DFT results

We ran PBEsol ΔSCF on r²SCAN+rVV10 geometries on a Cl atom (in Cl3HMo; bonded to Mo; accepting 2 H bonds from O; one of 3 alike) of the adsorbed product of the step O-MoCl4* + AlHMe2 → O-MoHCl3* + AlMe2Cl (earlier: MoCl5 binds at O-H and loses Cl as HCl) on α-cristobalite SiO2(101) with 4.9 single silanols per nm² (coverage 0.61 per nm²) (remark: its lab check passed, but had no case like this; the product may have lower forms) and found that its core-level Cl 2p3/2 binding energy (from the vacuum level of the adsorbate-free surface, calibrated to one measured line) is 205.20 eV.
We ran HSE06 ΔSCF on r²SCAN+rVV10 geometries on a Cl atom (bonded to Si; accepting an H bond from O) of intact adsorbed SiHCl3 on amorphous Al<sub>2</sub>O<sub>3</sub> with a surface OH density of 7.2 nm⁻² (coverage 0.90 per nm²) (remark: its lab check passed, but had no case like this; one small patch, and a learned potential made the glass; the surface is metastable, as it has a lower form; at best metastable, as a reacted form is lower; a bond of the surface opens) and found that its core-level Cl 2p3/2 binding energy (from the vacuum level of the adsorbate-free surface, calibrated to one measured line) is 203.61 eV.
When a Cl atom (in Cl4Si2; bonded to Si, and to Ru of the surface; Cl-Si 2.13 Å, Cl-surface Ru 2.55 Å) of reacted Si2Cl6 (split into Cl4Si2 (on O and Ru) and 2 × Cl (on Ru)) on Ru(0001) surface with a 1/4 ML p(2×2) oxygen adlayer in hcp hollow sites (coverage 0.99 per nm²) is calculated with RPBE ΔSCF on r²SCAN+rVV10 geometries (remark: its lab check passed, but had no case like this; other products may be lower), the core-level Cl 2p3/2 binding energy (from the Fermi level, calibrated to one measured line) is 199.49 eV.